{"compound": "an extra Au atom in amorphous Ta36Si14N50", "system": "relaxed from the largest voids, mean over sites", "method": "DFT (r2SCAN)", "remark": "this method missed its lab check; a learned potential made the glass; the glass settled further at some sites; other atoms move most in some hops; an estimate, as the glass settled further at some sites; single hops understate the barrier to diffusion", "saddle-point solution energy of the lowest-barrier hop vs. bulk Au [eV]": 2.94}
{"compound": "adsorbate-free GaN(10-10) at an in-plane lattice strain of −1.5%", "system": "reaction NH3(g) → NH2* + H* (dissociative adsorption; NH2 goes to the Ga atom and H to the N atom) at two bonded surface atoms (bare Ga and bare N), periodic surface cell, 1.28 nm²", "method": "r2SCAN+rVV10", "remark": "this method missed its lab check on barriers; a state may be no true minimum", "reverse reaction barrier [eV]": 1.18}
{"compound": "gaseous LaF3", "system": "name: lanthanum trifluoride", "method": "G0W0@ωB97X-D3(BJ)//ωB97X-D3(BJ)", "remark": "not checked against measurements", "binding energy of occupied level 1 counted down from the HOMO, degenerate levels counted once [eV]": 12.9, "binding energy of occupied level 2 counted down from the HOMO, degenerate levels counted once [eV]": 13.4, "binding energy of occupied level 3 counted down from the HOMO, degenerate levels counted once [eV]": 13.8, "binding energy of occupied level 4 counted down from the HOMO, degenerate levels counted once [eV]": 14.1, "binding energy of occupied level 5 counted down from the HOMO, degenerate levels counted once [eV]": 26.0, "binding energy of occupied level 6 counted down from the HOMO, degenerate levels counted once [eV]": 26.9}
{"compound": "amorphous In-Ga-Zn oxide (In:Ga:Zn = 1:3:2)", "system": "O atom (neighbours Ga at 1.87 Å (which has 4 O), In at 2.14 Å (4 O), In at 2.15 Å (5 O); 3.89 Å from the defect) at interstitial H (charge -1; as H on metal; nearest metals In at 1.8 Å, In at 2.3 Å, Ga at 2.4 Å, Ga at 2.7 Å and Ga at 3.1 Å)", "method": "LAK on r2SCAN geometries", "remark": "such values missed their lab check; a learned potential made the glass; usually not the lowest form at this charge; includes a lasting rearrangement of the glass", "¹⁷O quadrupole coupling C_Q (eQV_zz/h) [MHz]": 4.71, "ηQ": 0.25}
{"compound": "abstraction reaction (EtCp)Ir(CO)2 + CH3 -> Ir(cyclo[C(CH2CH2)CHCHCHCH])(CO)2 + CH4 (gas phase)", "method": "PBE0-D3(BJ)//ωB97X-D3(BJ)", "remark": "the same calculation in ωB97M-V missed its lab check on transition metals' reaction enthalpies", "heat of reaction ΔH at 298 K [kJ/mol]": -16.8}
{"compound": "Ru(0001)-(2×2)-O (hcp hollow, 1/4 ML)", "system": "band of the bend of CH bonded to two C and Ru (mixed with the C-C stretch of CH bonded to two C and Ru; the 5th highest in wavenumber of 7 such; 2 modes per cell) at the reacting site after the step RuCp2 → Ru(C5H5)* + C5H5*, supercell cross-section 1.0 nm²", "method": "r2SCAN+rVV10", "remark": "such values missed their lab check in r2SCAN+rVV10; the product may have lower forms", "ν̃_harm of the band's lowest-wavenumber component [1/cm]": 946, "highest harmonic normal-mode frequency within the band [1/cm]": 972}
{"compound": "solution-phase reaction Si(NH2)2(NHSiH3)2 + H2O2 → SiH3(NH2) + Si(NH2)2(OOH)(NHSiH3) (solvent: water)", "system": "un-ionized molecules at 1 M in pure water, without explicit solvation", "method": "r2SCAN-D4/SMD//B3LYP-D4", "remark": "checked against only a few measurements", "ΔG at 25 °C [kJ/mol]": -29.5}
{"compound": "amorphous GaZnO_x (Ga/Zn = 1/5)", "system": "O atom (neighbours Ga at 1.80 Å (which has 3 O), Zn at 2.06 Å (4 O), Zn at 2.11 Å (4 O), Zn at 2.16 Å (4 O); 2.41 Å from the defect) at an O vacancy (charge +2; the missing O was bonded to 2 Ga and 1 Zn; nearest metals Ga at 1.9 Å, Zn at 2.2 Å, Zn at 3.3 Å, Zn at 3.5 Å and Zn at 3.5 Å)", "method": "r2SCAN with half a core hole", "remark": "such values missed their lab check; a learned potential made the glass; includes a lasting rearrangement of the glass", "O K-edge absorption onset shift relative to the same atom without the defect [eV]": -0.94, "change in oxygen K-edge X-ray absorption centroid energy from that of the same atom without the defect [eV]": -0.17}
{"compound": "alpha-aluminum(III) oxide", "space_group": "R-3c, no. 167", "system": "Y_Al–O_i pair, lowest-energy configuration for each charge state", "method": "hybrid DFT (HSE06)", "remark": "the supercell may bias an open shell's anisotropy; not checked against measurements", "min eig(Pij), elastic dipole tensor, q = +2, EF − E_VBM = 0 (positive for expansion) [eV]": 31.0, "intermediate principal value of the elastic dipole tensor (positive = expansive) for charge state +2, Fermi level at the VBM [eV]": 37.5, "highest principal component of the elastic dipole tensor, P_max (charge state +2, Fermi level at the valence band maximum, positive for expansion of the host) [eV]": 49.3}
{"compound": "monoclinic ZrO2(-111) bearing 4.5 bridging OH per nm² (hydroxylated)", "system": "reaction O-H* + (O)2Zr(NEtMe)2* → (O)3Zr(NEtMe)* + HNEtMe (later ligand exchange; following O-H* + Zr(NEtMe)4 → O-Zr(NEtMe)3* + HNEtMe and then O-H* + O-Zr(NEtMe)3* → (O)2Zr(NEtMe)2* + HNEtMe; the grafted Zr is bonded to four O of the surface), slab area 1.33 nm² per cell", "method": "RPBE//r2SCAN+rVV10", "remark": "r2SCAN+rVV10 missed its lab check on barriers; may be largely strain", "Ea, measured from an intermediate [eV]": 0.74, "reverse barrier height measured from the adsorbed product state [eV]": 0.57}
{"compound": "gas-phase reaction Hf(CH3O)(MeCp)2(CH3) + B(OH)(OSiH3)2 → Hf(OB(OSiH3)2)(CH3O)(MeCp)2 + CH4", "system": "second reactant: a molecular model of boron's hydroxyl; surface modeled: silica", "method": "transition-state theory with Eckart tunneling on PW6B95-D3(BJ)//ωB97X-D3(BJ)", "remark": "not checked against measurements; another of the model's groups binds in the highest saddle, which may lie too low", "log₁₀ of the rate coefficient in cm³ molecule⁻¹ s⁻¹ at 100 °C in the high-pressure limit": -20.5, "log₁₀ of the rate coefficient in cm³ molecule⁻¹ s⁻¹ at 200 °C in the high-pressure limit": -20.1, "log₁₀ of the rate coefficient in cm³ molecule⁻¹ s⁻¹ at 300 °C in the high-pressure limit": -19.8, "log₁₀ of the rate coefficient in cm³ molecule⁻¹ s⁻¹ at 400 °C in the high-pressure limit": -19.5}
{"compound": "N vacancy plus O close to the interface between SiO2 and the (1-100) face of GaN", "system": "d_int = 0.5 Å (in GaN, from interface #1)", "method": "HISS", "remark": "one site in one model; a metastable level in HSE06; the same calculation in HSE06 missed its lab check", "thermodynamic charge-state transition energy (+1/0) from the valence band top of GaN [eV]": 3.63, "thermodynamic charge-state transition energy (0/-1) from the valence band top of GaN [eV]": 3.09}
{"compound": "polar orthorhombic (Pca21) ZrO2 with Tb on 18.8% of the cation sites and compensating vacancies on 4.69% of the O sites", "system": "stress-free, one quasi-random Zr26Tb6O61 cell, single domain, axis 1 the long one and 3 along the polarization as counted from fluorite", "method": "r2SCAN+rVV10", "remark": "not checked against measurements; the polar phase is strongly distorted; a more distorted form of the stress-free polar phase is lower", "piezoelectric coefficient e33 [C/m²]": -0.31, "piezoelectric coefficient e31 [C/m²]": 0.40, "piezoelectric coefficient e32 [C/m²]": -0.42, "piezoelectric coefficient e15 [C/m²]": 0.18, "piezoelectric coefficient e24 [C/m²]": 0.78}
{"compound": "alpha-gallium sesquioxide", "system": "point defect C_O, charge state -1, 1 unpaired electron, free-carrier scattering neglected, defect concentration 1×10²⁰ cm⁻³, directionally averaged", "method": "HSE06 (partly with r2SCAN force constants) + T-matrix and Boltzmann transport", "remark": "the same calculation in r2SCAN missed its lab check on dopants that give free carriers; the defect's scattering is probably a little low; leaves out scattering by the defect's spin or reorientation; the change in the bonds probably reaches beyond the atoms calculated", "κph at 300 K for a 20 nm phonon-boundary scattering length [W/(m K)]": 5.44, "κph at 300 K for a 100 nm phonon-boundary scattering length [W/(m K)]": 8.19, "κph at 300 K for a 1000 nm phonon-boundary scattering length [W/(m K)]": 11.8}
{"compound": "dissociation of adsorbed SiClOCH3 into adsorbed CH3O and SiCl on Si-terminated ZrSi2(021) (lattice parameters c < a < b)", "method": "harmonic transition-state theory on r2SCAN+rVV10//rev-vdW-DF2", "remark": "the same calculation in rev-vdW-DF2 missed its lab check on barriers; the barrier may be too low, as DFT didn't follow the whole path", "log10 of the forward rate constant in s⁻¹ at 200 °C": 3.8, "log10 of the forward rate constant in s⁻¹ at 300 °C": 5.2, "log10 of the forward rate constant in s⁻¹ at 400 °C": 6.2, "common logarithm of the rate constant of the back reaction in s⁻¹ per site, at 300 °C and unit coverages": -1.0}
{"compound": "bare cubic TaN(100)", "system": "recoil ejection of Ta from the surface, Ta atom 0.35 Å below the topmost atom, with 5 Ta-N bonds to the surface, 9.477 eV recoil along the outward surface normal, 0.77 nm² cell, 0 K, single trajectory", "method": "r2SCAN molecular dynamics", "Ta restoring force (t = 16.41 fs) [eV/Å]": 2.85, "Ta restoring force (t = 36.06 fs) [eV/Å]": 2.86, "Ta restoring force (t = 55.71 fs) [eV/Å]": 4.62, "Ta restoring force (t = 78.17 fs) [eV/Å]": 3.57, "Ta restoring force (t = 109.04 fs) [eV/Å]": 1.76, "Ta restoring force (t = 151.15 fs) [eV/Å]": 0.98}
{"compound": "yttrium monosilicide (YSi)", "space_group": "Cmcm, no. 63", "system": "C_i–V_Y pair, in a hole beside the vacant site", "method": "PBEsol + defect scattering theory", "remark": "not checked against measurements; probably only metastable against splitting into two defects", "orientationally averaged specific residual resistivity (dilute limit) [μΩ cm per at.%]": 92.3}
{"compound": "Al-site Mo at the commensurate Al3Sc(111)/TaN(0001) heterointerface, with TaN in the WC structure type and N-terminated", "system": "0.87 nm² of interface per solute atom, surface cell ratio 1:4, relative rotation 0°, residual TaN strain -1.6% / -1.6%", "method": "RPBE", "remark": "the same calculation in r2SCAN missed its lab check; an idealized interface, with no sites tried inside the TaN; a lower, rearranged form isn't counted; the conductor would break within itself first; the fracture surfaces are metastable", "change in ideal work of separation per segregant atom, Rice-Wang thermodynamic model, segregant on the Al3Sc fracture surface (negative if embrittling) [eV]": 0.40}
{"compound": "reaction Al(CH3CH(CH2)CH3)3* → Al(CH3CH(CH2)CH3)2* + CH3CH(CH2)CH3* on Al-terminated RuAl(100) precovered with 1.9 acac per nm²", "system": "1.61 nm² cell, acac: acetylacetonate", "method": "r2SCAN+rVV10//rev-vdW-DF2", "remark": "the same calculation in rev-vdW-DF2 missed its lab check on clean surfaces' barriers; the barrier may be too high, as the path starts above the reactants' lowest state; any barrier to entering the layer is left out; only an estimate, as no saddle converged", "saddle-point energy with respect to the gaseous reactant [eV]": -0.82}
{"compound": "amorphous InGaO_x (In/Ga = 2/1)", "system": "In atom (bonded to 6 O; to 5 O without the defect; 2.71 Å from the defect) at interstitial H (charge +1; as a hydroxyl; nearest metals In at 2.5 Å, In at 2.6 Å, In at 2.7 Å, In at 2.7 Å and Ga at 3.2 Å)", "method": "DFT (r2SCAN)", "remark": "not checked against measurements; a learned potential made the glass; without the cell's charged background, about 0.2 eV higher per unit of positive charge; with the core hole its sign may differ", "initial-state In 1s binding energy relative to the average for indium in the defect-free film [eV]": -0.19, "initial-state In 1s core-level binding energy shift relative to the same atom in the defect-free structure [eV]": -0.03}
{"compound": "Si(001)-(2×1), bare except at the reaction site", "system": "reaction I* + H* → HI(g) (recombinative desorption) at facing atoms of two dimer rows (Ge-I and Ge-H), periodic surface cell, 2.36 nm²", "method": "r2SCAN+rVV10", "remark": "a state with two lone dangling bonds may have a lower, spin-polarized form", "zero-point vibrational contribution to the energy of reaction to the separated products [eV]": -0.09}
{"compound": "the gas-phase oxidative addition Rh(hfac)(CO)2 + H2O → RhH(hfac)(OH)(CO)2", "system": "hfac: hexafluoroacetylacetonate", "method": "PBE0-D3(BJ)//ωB97X-D3(BJ)", "remark": "the same calculation in ωB97M-V missed its lab check on transition metals' reaction enthalpies", "heat of reaction ΔH at 298 K [kJ/mol]": 115.9}
{"compound": "bare Cu(111) slab", "system": "C atom (bonded to 3 H and As; one of 3 alike) of intact adsorbed AsMe3, adsorption density 1.14 nm⁻²", "method": "RPBE ΔSCF on r2SCAN+rVV10 geometries", "remark": "its lab check passed, but had no case like this; the hole is probably overscreened in this small cell", "C 1s core-level binding energy relative to EF (calibrated against one experimental peak) [eV]": 284.74}
{"compound": "hafnium(III) nitride (HfN)", "space_group": "Fm-3m, no. 225", "system": "Rh diffusing by the vacancy mechanism, N-site species + V_N pair, chemical-potential range cut off by elemental precipitation or spontaneous vacancies, stability against other compounds not imposed", "method": "optB86b-vdW on r2SCAN geometries", "remark": "the same calculation in r2SCAN missed its lab check; diffusion in real samples may be far faster", "diffusion activation energy at the equilibrium vacancy concentration under Hf-rich conditions [eV]": 3.29, "diffusion activation energy at the equilibrium vacancy concentration under N-rich conditions [eV]": 4.94}